First-principles data

r2SCAN+rVV10 predicts that MnCo2Ga4 (P4/mmm, #123) (remark: doubtful: the run may have ended in a false, metastable or unconverged electronic or spin state) has a DOS spin polarization near EF of 1.48 %.
r2SCAN+rVV10 gives L21 TiNi2Sn(110) (8.5 Å thick film) (remark: doubtful) a density of states N(E) averaged over approximately EF ± 0.2 eV of 0.804 states/eV per atom.
r2SCAN gives Au2CuSn4(001) (C2/m, #12) (11.7 Å thick film) an average distance from each atom to its closest neighbor of 2.696 angstrom, a slab thickness d between the centres of the outermost atoms of 9.247 angstrom and a minimum interatomic distance of 2.664 angstrom.
HSE06 predicts that Hf5CN4 (I4/mmm) has a theoretical band-gap energy of 0.0 eV.
HSE06 predicts that a neutral Mg monovacancy in Mg4AlNbO8 (F-43m, #216) (supercell size: 56 atoms, reference: pure elements) (remark: doubtful: it includes the strain energy of another functional's geometry) has a formation enthalpy of 8.9 eV.
PBEsol predicts that TaRhNi2 (Amm2) has a density of states N(E) averaged over approximately EF ± 0.4 eV of 0.485 states/eV per atom.
vdW-DF3-opt2 gives WMoS2Se2 (Pmc21, #26) a me* of 0.63 m_0.
PBEsol predicts that a neutral Cl monovacancy in a sheet of Ag2HfCl6 (cell size N_atoms = 36) has an electron affinity (EA) of 4.8 eV.